Simulation summary

- CsBr<sub>3</sub> (cesium tribromide) (space group Pnma, No. 62), free carriers (electrons): HSE06 + spin-orbit coupling (remark: The electrons are so heavy that they may hop rather than move in bands, which the calculation assumes) Seebeck coefficient α for a doping density of 1e+18/cm³ at 300 K -736 uV/K, Seebeck coefficient α for a doping density of 1e+19/cm³ at 300 K -537 uV/K, Seebeck coefficient α for a doping density of 1e+20/cm³ at 300 K -340 uV/K, Seebeck coefficient α for a doping density of 1e+21/cm³ at 300 K -149 uV/K
- YCrWO6 (space group Pna21): r2SCAN+U vibrational contribution to the free energy at 50 K 73 meV atom⁻¹, vibrational contribution to the free energy at 100 K 72 meV atom⁻¹, vibrational contribution to the free energy at 200 K 65 meV atom⁻¹, vibrational contribution to the free energy at 298 K 51 meV atom⁻¹, vibrational contribution to the free energy at 600 K -26 meV atom⁻¹, vibrational contribution to the free energy at 1000 K -184 meV atom⁻¹
- Ruddlesden-Popper barium orthoplumbate (space group I4/mmm, No. 139), free carriers (electrons): r2SCAN + spin-orbit coupling maximum PF/τ at 300 K 2.8 ×10¹⁰ W/(m K² s), maximum PF/τ at 600 K 7.9 ×10¹⁰ W/(m K² s), maximum PF/τ at 900 K 16 ×10¹⁰ W/(m K² s)
- Cu<sub>4</sub>TiS<sub>4</sub> (space group I-42m, No. 121): DFT-r2SCAN ordinary index of refraction n<sub>o</sub> (E ⊥ c) 3.027, refractive index for polarisation parallel to the c-axis 3.017
- CaMg<sub>2</sub>N<sub>2</sub> (calcium magnesium nitride) (space group P-3m1, No. 164): DFT-r2SCAN rms displacement of Ca along c at 298 K 0.081 Å, r.m.s. amplitude of thermal vibration of Ca transverse to the c-axis at T = 298 K 0.079 Å, rms displacement of Mg along c at 298 K 0.073 Å, r.m.s. amplitude of thermal vibration of Mg transverse to the c-axis at T = 298 K 0.072 Å, rms displacement of N along c at 298 K 0.078 Å, r.m.s. amplitude of thermal vibration of N transverse to the c-axis at T = 298 K 0.070 Å
- K5CuSb2 (space group R-3m), holes: r2SCAN + spin-orbit coupling (remark: The undoped crystal's own electrons and holes change the coefficient by 10 μV/K or more up to 10¹⁸ per cm³ at 900 K, and the second set's often at heavier doping and lower temperature too. Those values hang on the gap, and on giving electrons and holes the same relaxation time. r2SCAN usually makes a gap too narrow. HSE06 gives these bands a gap of 1.34 eV) highest power factor normalised by the relaxation time at 300 K with a Seebeck coefficient of magnitude no less than 100 microvolts per K 5.9 ×10¹⁰ W/(m K² s)
- Mg<sub>2</sub>ZnS<sub>3</sub> (space group Cc, No. 9), free carriers (electrons): r2SCAN + spin-orbit coupling maximum PF/τ at 300 K 3.4 ×10¹⁰ W/(m K² s), maximum PF/τ at 600 K 13 ×10¹⁰ W/(m K² s), maximum PF/τ at 900 K 28 ×10¹⁰ W/(m K² s)
- calcium chromium ruthenium oxide (Ca₂CrRuO₆) (space group #12): r2SCAN+U (remark: without LO-TO splitting) ω<sub>max</sub>(Γ) 767 cm⁻¹